According to MACE-MPA-0 (machine-learned potential), CrMn2Te3 in C2/m, monoclinic has a bulk modulus of 42 GPa.
According to GGA-PBEsol, GaAl3O6 in R-3, rhombohedral has a C33 of 311.3 GPa and a C44 of 72.52 GPa.
At the MACE-MPA-0 (machine-learned potential) level, W3Ti2Si4 in C2/m, monoclinic shows a bulk modulus of 216 GPa.
According to MS2, LaYAl2O6 in P4/mmm, tetragonal (remark: doubtful: it includes the strain energy of another functional's geometry) has a formation energy per atom of -3.5 eV per atom.
At the GGA-PBEsol level, KNaBi2Hf4O12 in Pmm2 (+1% biaxial strain in the (100) plane) (remark: doubtful) shows a strain energy Es of 2.021 meV per atom.
At the PET-MAD-S 1.6 (machine-learned potential) level, NbZr2O6 in Immm (-1.6% biaxial strain in the (001) plane) shows a strain energy Es of 8.464 meV per atom and a mean in-plane stress σ∥ (positive = tensile) of -8.114 GPa.
According to PBE+D3(BJ), HfSSe in P3m1, trigonal (-1% isotropic strain within the (0001) plane) has a strain energy Es of 2.372 meV per atom and a mean in-plane stress σ∥ (positive = tensile) of -1.613 GPa.
At the DFT-LDA level, GeSnSTe in P4/mmm shows an average volume per atom of 25 Å³/atom.
According to TPSS, TiRuO4 in P2_1/c, monoclinic (under +3.38% shear between [001] and [010]) has a density of states N(E) averaged over approximately EF ± 0.4 eV of 0.533 states/eV per atom, an electron spin polarization in an energy window around EF of -28.31 % and a maximum local spin moment of 0.848 μ_B.
According to GGA-PBEsol, PdAuSn8 in C222, orthorhombic (+0.75% isotropic strain within the (001) plane) has a longest Sn–neighbour distance in the first coordination sphere of 3.066 angstrom and a strain perpendicular to the (001) plane of -0.677 %.
At the HSE06@PBE level, GaAl2As3 in P3m1, trigonal (fixed GaAl2P3 cell) shows a computed E_gap of 1.8 eV.
At the r2SCAN meta-GGA level, cubic dititanium carbide (+1.5% isotropic strain within the (001) plane) shows an average volume per atom of 14 Å³/atom.
At the PET-OMat-S (machine-learned potential) level, NaSb in P6_3/mmc, hexagonal (starting from the wurtzite structure) shows a total-energy difference E − E_P21/c of 630.1 meV per atom.
According to PET-OMAD-S (machine-learned potential), KLiH2S2 in P-4m2, tetragonal (P = 4 GPa) has an average volume per atom of 16 Å³/atom.
At the HSE06@PBE level, Zn4Te3S in P-43m, cubic ((001) in-plane biaxial strain of -2.4%, no out-of-plane cell relaxation) shows a computed E_gap of 1.9 eV.
At the GGA-PBE level, Ag4CuNiSn2 in Pm, monoclinic shows a formation energy per atom of 0.0 eV per atom.